DFT results

ordered Sn0.5Ge0.5S0.5Se0.5 (P3m1, no. 156) / DFT (LDA) / volume: 23.5 Å³ per atom
Fe2Co3Cu3 (P-4m2) / EAM (force field) / bulk modulus: 129 GPa
wurtzite InP (P63mc) / DFT-PBEsol / lowest optical phonon at the zone centre (negative if imaginary): 50.18 cm⁻¹
MgKCsTe2 (P-4m2, no. 115) / DFT (LDA) / energy of formation: -0.71 eV per atom
osbornite (titanium nitride) / DFT-PBE / density of states within about 0.2 eV of the Fermi level: 0.423 states/eV per atom / mean Fermi velocity: 7.044 10⁵ m/s
Cd4Ni (I4/mmm, no. 139) / PET-OMat-S (machine-learned potential) / energy of formation: 0.09 eV per atom
InTe (Fm-3m), -1% biaxial strain in the (001) plane / DFT-PBE / lowest optical phonon at the zone centre (negative if imaginary): 63.15 cm⁻¹
Cu3PAs (P-6m2, no. 187) / DFT-PBE / volume: 17.9 Å³ per atom
In2GaPAs2 (Cm), +1% uniaxial strain along [001], other dimensions held / DFT-PBE (remark: doubtful: the gap is so narrow that the bands may be crossed or inverted) / calculated smallest direct gap: 0.069 eV
TaNbO5 (Pmc21) / DFT-r2SCAN / lattice constant a: 3.557 Å / lattice constant b: 5.584 Å / lattice constant c: 12.16 Å / density: 4.867 g/cm³ / mean distance to the nearest neighbour: 1.855 Å
Ba2HfPbO6 (P4/mmm) / SevenNet-0 (machine-learned potential) (remark: without LO-TO splitting) / top optical phonon: 660 cm⁻¹
Ga2TeSe, sheet, +0.5% biaxial strain in its plane / DFT-PBE / lowest optical phonon at the zone centre (negative if imaginary): 48.11 cm⁻¹